When a N atom occupying an O lattice site neighboring a N atom occupying an O lattice site (N_{O}–N_{O}) in monoclinic ZrO2 (No. 14) (charge +3, spin 1/2, on the O site with 3 Zr at a mean 2.09 Å and the O site with 3 Zr at a mean 2.09 Å, about C1 symmetry, nucleus: Zr with 6 O at 2.04 to 2.26 Å and 1 N at 2.49 Å, 2.49 Å from the atom with the most spin) is calculated with HSE06 hybrid DFT (remark: the isotropic part lacks core polarization), the Zr-91 spin-dipolar hyperfine constant A_dip (A∥ = A_iso + 2A_dip) is -3.16 MHz.